r2SCAN with semicore states predicts that a Zn atom (bonded to 4 O at 1.91 to 2.02 Å) in amorphous InGaZnO_x (In/Ga/Zn molar ratio 5/1/3) (undefected host, quenched structure no. 1) (remark: such values missed their lab check; a learned potential made the glass) has a quadrupole coupling C_Q of ⁶⁷Zn of 24.6 MHz.
detailed balance with unit sticking on r2SCAN+rVV10//rev-vdW-DF2 predicts that SiCl3OC(CH3)(CHC(CH3)(O)) on CoSi2(111) terminated by silicon (remark: the same calculation in rev-vdW-DF2 missed its lab check on binding energies; a lower, chelated state may have been missed) has a log10 of the desorption rate constant in s⁻¹ (200 °C) of 3.3, a log10 of the desorption rate constant in s⁻¹ (300 °C) of 6.1 and a log10 of the desorption rate constant in s⁻¹ (400 °C) of 8.1.
DD-PBE0 gives missing oxygen atom in amorphous Ga-Zn oxide with an Ga-to-Zn atomic ratio of 5:1 (Δμ = 0 relative to ½O2, E_F = CBM, sample 2 with 174 atoms) (remark: a learned potential made the glass; not checked against measurements) a lowest formation energy plus long-range migration barrier (charge +2) of 6.39 eV.
RPBE on rescaled r2SCAN geometries gives a freestanding (111) thin film (t = 0.78 nm) of ruthenium aluminide (RuAl) (space group #221) (9 atomic layers, symmetric Al termination) a density of states at the Fermi level of 0.563 states/(eV atom).
transition-state theory on RPBE//r2SCAN+rVV10 gives the reaction H2O(g) → OH* + H* (dissociative adsorption) at the two atoms of the upper terrace's last dimer (bare Si and bare Si) on clean 2×1-reconstructed Si(001) surface containing rebonded SB steps (4.73 nm² surface cell) (remark: r2SCAN+rVV10 missed its lab check on barriers; the steps were kept buckled, though a level form with spins is lower in some methods) a log10 of the rate of crossing the barrier in s⁻¹ (from the gas at 1 Torr, per free site, 600 °C) of 2.5, a log10 of the rate of crossing the barrier in s⁻¹ (from the gas at 1 Torr, per free site, 800 °C) of 2.5, a log10 of the rate of crossing the barrier in s⁻¹ (from the gas at 1 Torr, per free site, 1000 °C) of 2.6, a log10 of the rate constant of crossing the barrier in s⁻¹ (from the adsorbed state, 400 °C) of 10.2, a log10 of the rate constant of crossing the barrier in s⁻¹ (from the adsorbed state, 600 °C) of 10.8 and a log10 of the rate constant of crossing the barrier in s⁻¹ (from the adsorbed state, 800 °C) of 11.2.
B2GP-PLYP-D3(BJ)//ωB97X-D3(BJ) gives electron-impact dissociative attachment of LuCl3 gas forming LuCl2 and Cl⁻ (remark: not checked against measurements) a thermochemical threshold energy at 0 K of 1.62 eV.
r2SCAN+rVV10 gives the etch step (*O)2(*S)SiF + HF(g) + H2O(g) → (*O)2SiF2 + *SH + H2O(g) (HF breaking the Si-S back bond, with H2O as the proton's relay; S in place of one of the site's O neighbours) on α-cristobalite SiO2(101) surface with 4.9 single silanols/nm² (1.63 nm² surface cell) (remark: this method missed its lab check on barriers) an activation barrier (from the adsorbed state) of 0.90 eV, a transition-state energy (relative to the separated reactants) of -0.46 eV, a reverse barrier (from the adsorbed products) of 0.17 eV and an overall barrier (largest rise from any state to a later one, desorption included) of 1.23 eV.
RPBE//r2SCAN+rVV10 gives the reaction 1/2 F2(g) → F(surface) on 0.25 ML O(hcp)-(2×2)/Ru(0001) + 4.0 F(ads) per nm² (1.01 nm² surface cell) (remark: r2SCAN+rVV10 missed its lab check) a mean reaction energy (from zero up to this coverage) of -2.65 eV.